DFT results

cubic double perovskite barium yttrium niobate, holes / r2SCAN+SOC / S (600 K, doping 1e+18 cm⁻³): 820 μV/K / S (600 K, doping 1e+19 cm⁻³): 622 μV/K / S (600 K, doping 1e+20 cm⁻³): 423 μV/K / S (600 K, doping 1e+21 cm⁻³): 227 μV/K